Simulation summary

## monoclinic Li4 O6 Sn1 Ti1 (C2/m, #12)
PBEsol+U results
remark: doubtful: it includes the strain energy of another functional's geometry
alloy formation enthalpy from the Cmmm parent compounds Li₂SnO₃ and Li₂TiO₃: 20.76 meV atom⁻¹